{"compound": "boron arsenide (BAs)", "space_group": "No. 216", "system": "under equibiaxial tensile strain in the (110) plane, relaxed along the normal", "method": "r2SCAN", "tension-positive in-plane direct stress along [001] at the highest stress reached [GPa]": 28.8, "normal stress σ acting in the plane at 90° to [001], at the highest point of the stress-strain curve (σ > 0 in tension) [GPa]": 25.6, "minimum B–As distance at maximum stress among atoms that are neighbors in the unstrained crystal [Å]": 2.13, "d_max(B–As) at peak stress over pairs that are neighbors at zero strain [Å]": 2.43}